DFT results

We ran PET-OMat-S (machine-learned potential) on ordered Hf0.5Zr0.5O2 (I-4m2, no. 119) ([110]–[001] shear strain: +3%) and found that its elastic strain energy is 1.148 meV/atom and its shear component of the stress tensor is 0.789 GPa. When MoFeGa (I4mm, no. 107) (uniaxial strain ε = +1.2% along [001]) is calculated with PBEsol (remark: doubtful), the electronic DOS in a window of about ±0.2 eV centered on the Fermi energy is 0.741 states/eV per atom, the mean Fermi speed is 2.968 10⁵ m/s, the elastic strain energy is 0.611 meV/atom and the stress along the uniaxial loading direction (positive for tension) is 1.330 GPa.